Calculated properties

Formula  Space group  Case  Functional  Remark  Result
Zn<sub>5</sub>RhY<sub>6</sub>  Cmmm, no. 65  (010)-oriented surface, 7.4 Å film  hybrid DFT (HSE06)  doubtful: it includes the strain energy of another functional's geometry  surface energy 1.20 J/m2
Al<sub>2</sub>Cu<sub>9</sub>Y<sub>3</sub>  C2/m, no. 12  neutral yttrium vacancy (VY) (18-fold site), 28-atom cell  hybrid DFT (HSE06)  -  density of states within about 0.4 eV of the Fermi level 0.418 states/eV per atom
Ag<sub>2</sub>Cu<sub>6</sub>Rh  Imm2, no. 44  -  MACE-MPA-0 (machine-learned potential)  -  shear modulus (Hill average) 43.40 GPa; Young's modulus (Hill average) 116.8 GPa; highest zone-centre vibration of the computed cell 202.3 cm⁻¹; energy of mixing from RhCu8 and RhAg8 in the I4/mmm structure 63.03 meV/atom; Poisson's ratio (Hill average) 0.346; longitudinal speed of sound in a polycrystal 4.413 km/s
SrZrO3  Pnma  Ag substituting for Zr, 1 in 8  BEEF-vdW  doubtful  net spin moment of the cell 0.112 μB; largest spin moment on one atom 0.036 μB
A15 V<sub>3</sub>Ge  -  molybdenum replacing germanium (Mo<sub>Ge</sub>), 1 in 8  DFT-PBEsol  -  density of states within about 0.4 eV of the Fermi level 1.134 states/eV per atom
ScNiGa2  Cmcm  (001) surface, 6.4 Å film  DFT (r2SCAN)  -  work function 4.24 eV
TiHfGe  I4/mmm, no. 139  (001)-oriented surface, 22.1 Å film  r2SCAN+SOC  -  surface energy 1.88 J/m2
In<sub>2</sub>Bi<sub>2</sub>Sb<sub>2</sub>Te<sub>9</sub>  Cm, no. 8  two-dimensional structure, 2 layers  HSE06+D3(BJ)  -  calculated smallest direct gap 0.536 eV